DFT results

With LDA, we obtain for a (112̄0)-oriented surface of InHg₂AgY₄ in #166 (5.2 Å thick layer) (remark: doubtful) a density of states within about 0.2 eV of the Fermi energy of 1.327 states/eV per atom.
Calculations on a (100)-oriented surface of beta-gallium oxide (18.2 Å thick layer) with r2SCAN yield a VBM depth below vacuum of 7.39 eV.
Calculations on a (101)-oriented surface of CuLiS in #131 (9.5 Å thick layer) with PBEsol yield a VBM depth below vacuum of 3.49 eV.
Calculations on a (001)-cut slab of ordered Mg₀.₅Zn₀.₅O (around 9 Å thick, {100} surface in the parent cubic setting, substitutional Cu on the outermost Zn sites) with PBE yield a density of states within about 0.2 eV of the Fermi energy of 0.283 states/eV per atom.
With PBE, we obtain for ordered Ba₀.₇₅Sr₀.₂₅Si₂ in #155 a cell volume per atom of 25.1 Å^3/atom.
Calculations on a (010)-oriented surface of SnInAg in #8 (8.5 Å thick layer) with PBE yield a surface energy γ of 0.28 J/m2.
Calculations on ordered Zr₀.₇₅Ti₀.₂₅O₂ in #21 with PBE yield a Zr–neighbour distance averaged over the 6 closest atoms of 2.102 Å.
With PBE, we obtain for a (0001)-oriented surface of rhodium(III) sulfide (Rh₂S₃) in #167 (5.3 Å thick layer) a mean nearest-neighbor separation of 2.238 Å, a geometric slab thickness excluding atomic radii of 4.008 Å and a smallest interatomic separation of 2.205 Å.
With r2SCAN, we obtain for a neutral lead-site vacancy (VPb) (site 6 of 6) in ordered PbSe₀.₅Te₀.₅ in #1 (supercell of 24 atoms) a mean outward NN displacement Δr around the defect of 0.037 Å and a maximum host-atom displacement of 0.272 Å.
With r2SCAN+D3(BJ), we obtain for In substituting for Ga (site 2 of 2) in Ga3AlP4 in Amm2 (1 in 12) a theoretical maximum gap around the Fermi energy of 1.820 eV and a theoretical occupied-unoccupied gap of 1.820 eV.
Calculations on a free-standing 2D crystal of rhombohedral tungsten disulfide (3-layer stack) with PBE0@PBE (remark: doubtful) yield a conduction band minimum below the vacuum level of 3.28 eV.
Calculations on Sb substituting for Sn in epsilon-Ag3Sn in Pmmn (25% Sb) with PBEsol yield a unit-cell parameter a of 4.777 Å, a lattice constant b of 5.926 Å, a unit-cell edge length c of 5.162 Å, a ⟨d⟩ from the doped site to its 12 NNs of 2.976 Å and a relative variation of the volume per atom of 0.597 %.
With PBE, we obtain for a (100)-oriented surface of zirconium silicate (ZrSiO₄) in #119 (5.6 Å thick layer) a surface energy γ of 0.60 J/m2.
Calculations on a (110) film of NiPt (about 8 Å thick ({100} on the underlying cubic axes), with Al for the outermost Pt) with PBEsol yield a density of states within about 0.2 eV of the Fermi energy of 0.849 states/eV per atom.
Calculations on an arsenic-on-germanium substitution (AsGe) in copper germanide (Cu₃Ge) in #187 (sublattice concentration 1/9) with PBEsol yield a density of states within about 0.4 eV of the Fermi energy of 0.331 states/eV per atom.
With PBEsol, we obtain for a carbon-on-boron substitution (CB) in Co₃ScB₂ in #191 (8.33% C substitution) a density of states within about 0.4 eV of the Fermi energy of 0.552 states/eV per atom.